BEEF-vdW gives Au6PdBa2Si (R-3m) (remark: doubtful: it includes the strain energy of another functional's geometry) a formation energy of -0.5 eV/atom.

r2SCAN predicts that Bi2Ca3Sb (P6_3/mcm) has a volume of 34 Å³/atom.

HSE06 predicts that Co2NiGe2 (P-6m2) (remark: not the ground state) has a density of states within about 0.2 eV of the Fermi level of 0.257 states/eV per atom, a spin polarisation near the Fermi level of -5.87 % and a largest spin moment on one atom of 1.696 μB.

PBEsol predicts that Cr at a substitutional site in germanium (Ge) (P-3m1) (1 in every 36 substituted) (remark: doubtful) has a substitution energy of 2.3 eV.

PBEsol gives the neutral F interstitial in Ga7P3As2Sb2 (Cm) (42-atom host supercell, chemical potentials taken from the elemental phases) a formation energy of -2.2 eV.

PBEsol predicts that the Al2FeMn(110) surface (Cmcm) (8.1 Å slab) has a density of states within about 0.2 eV of the Fermi level of 0.731 states/eV per atom, a spin polarisation near the Fermi level of -40.24 % and a largest spin moment on one atom of 2.835 μB.

r²SCAN+rVV10 gives Cu3NiAl6 (Amm2) (remark: doubtful: it includes the strain energy of another functional's geometry) a formation energy of -0.2 eV/atom.

HSEsol gives the NiZrGe(001) surface (P4/nmm) (12.8 Å slab) (remark: doubtful: it includes the strain energy of another functional's geometry) a surface energy of 1.5 J/m2.

PET-OMAD-S (machine-learned potential) predicts that In4SbTe3 (I4/mmm) has a formation energy of -0.2 eV/atom.

HSE06 gives a neutral B interstitial in NiSb2 (Pa-3) (24-atom cell) a density of states within about 0.4 eV of the Fermi level of 0.289 states/eV per atom.

PBEsol gives a neutral H interstitial in UFe4Al8 (C2/m) (26-atom cell) a density of states within about 0.4 eV of the Fermi level of 0.924 states/eV per atom, a spin polarisation near the Fermi level of 22.11 % and a net spin moment of the cell of 12.45 μB.

r²SCAN+SOC gives a neutral vacant Ga site (site 4 of 7) in Ga7N2P2As3 (P1) (28-atom host supercell, chemical potentials taken from the elemental phases) (remark: doubtful: it includes the strain energy of another functional's geometry) a formation energy of 3.2 eV.

PBEsol predicts that Sr on the Eu site in Al4IrEuSi2 (P4/mmm) (1 in every 4 substituted) has a lattice constant a of 4.177 Å, a lattice constant c of 8.206 Å, a mean distance from the doped site to its 16 nearest neighbours of 3.312 Å and a change in volume per atom of 0.708 %.

HSE06 predicts that Bi on the S site in a sheet of tantalum disulfide (TaS2) (1 in every 24 substituted) (remark: doubtful: the cells may differ in a second way, such as a distortion that only some of them made, so their differences needn't come from the stated change) has a work function of 5.2 eV.

r2SCAN gives Bi2GeO5 (Cmc21) an onset of strong absorption (10 per μm) of 4.355 eV, a reflectance at 589 nm of 15.58 %, a refractive index at 589 nm of 2.304, an extinction coefficient at 589 nm of 0.000, a refractive index at 193 nm of 2.177 and an extinction coefficient at 193 nm of 1.151.

r²SCAN+rVV10 gives Pt on the Ir site in NiIr2La2 (C2/m) (1 in every 12 substituted) a density of states within about 0.4 eV of the Fermi level of 0.605 states/eV per atom.